DFT results

[Boltzmann equation in PET-MAD, on a structure that the potential relaxed and DFT didn't] VFeRuAl (F4̄3m), temperature: 300 (remark: without scattering by electrons): average phonon thermal conductivity at 300 K from Boltzmann transport with an ML potential = 33.75 W/mK, phonon thermal conductivity in the direction of highest conductivity at 300 K from Boltzmann transport calculations with an ML potential = 33.75 W/mK, lattice contribution to the thermal conductivity at 300 K, minimized over direction (Boltzmann equation, ML interatomic potential) = 33.75 W/mK, anisotropy factor κ_lat(max)/κ_lat(min) at T = 300 K from the BTE with MLIP force constants = 1.00, isotropic average of κ_l at 300 K in the absence of isotopic disorder (MLFF-based Boltzmann transport calculation) = 36.93 W/mK, κ_lat (a axis, 300 K, MLIP-BTE) = 33.75 W/mK
[Boltzmann equation in PET-MAD, on a structure that the potential relaxed and DFT didn't] LiIn5Se8 (F-43m), temperature: 300: average phonon thermal conductivity at 300 K from Boltzmann transport with an ML potential = 2.14 W/mK, phonon thermal conductivity in the direction of highest conductivity at 300 K from Boltzmann transport calculations with an ML potential = 2.14 W/mK, lattice contribution to the thermal conductivity at 300 K, minimized over direction (Boltzmann equation, ML interatomic potential) = 2.14 W/mK, anisotropy factor κ_lat(max)/κ_lat(min) at T = 300 K from the BTE with MLIP force constants = 1.00, isotropic average of κ_l at 300 K in the absence of isotopic disorder (MLFF-based Boltzmann transport calculation) = 2.15 W/mK, MLIP-BTE average phonon linewidth normalized by frequency at 300 K = 3.20 %
[Boltzmann equation in PET-MAD, on a structure that the potential relaxed and DFT didn't] indium(II) telluride (R3m), temperature: 300: average phonon thermal conductivity at 300 K from Boltzmann transport with an ML potential = 5.44 W/mK, phonon thermal conductivity in the direction of highest conductivity at 300 K from Boltzmann transport calculations with an ML potential = 7.71 W/mK, lattice contribution to the thermal conductivity at 300 K, minimized over direction (Boltzmann equation, ML interatomic potential) = 0.91 W/mK, anisotropy factor κ_lat(max)/κ_lat(min) at T = 300 K from the BTE with MLIP force constants = 8.51, isotropic average of κ_l at 300 K in the absence of isotopic disorder (MLFF-based Boltzmann transport calculation) = 5.51 W/mK, MLIP-BTE average phonon linewidth normalized by frequency at 300 K = 1.13 %; vs experimental value: InTe (I4/mcm): thermal conductivity = 0.5 W/(m K) (300 K, lattice part, approximate)
[Boltzmann equation in PET-MAD, on a structure that the potential relaxed and DFT didn't] Pa₂GeO₆ (P1̄), temperature: 300: average phonon thermal conductivity at 300 K from Boltzmann transport with an ML potential = 2.01 W/mK, phonon thermal conductivity in the direction of highest conductivity at 300 K from Boltzmann transport calculations with an ML potential = 2.35 W/mK, lattice contribution to the thermal conductivity at 300 K, minimized over direction (Boltzmann equation, ML interatomic potential) = 1.51 W/mK, anisotropy factor κ_lat(max)/κ_lat(min) at T = 300 K from the BTE with MLIP force constants = 1.55, isotropic average of κ_l at 300 K in the absence of isotopic disorder (MLFF-based Boltzmann transport calculation) = 2.01 W/mK, MLIP-BTE average phonon linewidth normalized by frequency at 300 K = 4.79 %
[Boltzmann equation in PET-MAD, on a structure that the potential relaxed and DFT didn't] BaCa₂Br₆ (P3̄1m), temperature: 300: average phonon thermal conductivity at 300 K from Boltzmann transport with an ML potential = 0.50 W/mK, phonon thermal conductivity in the direction of highest conductivity at 300 K from Boltzmann transport calculations with an ML potential = 0.54 W/mK, lattice contribution to the thermal conductivity at 300 K, minimized over direction (Boltzmann equation, ML interatomic potential) = 0.42 W/mK, anisotropy factor κ_lat(max)/κ_lat(min) at T = 300 K from the BTE with MLIP force constants = 1.29, isotropic average of κ_l at 300 K in the absence of isotopic disorder (MLFF-based Boltzmann transport calculation) = 0.50 W/mK, MLIP-BTE average phonon linewidth normalized by frequency at 300 K = 7.44 %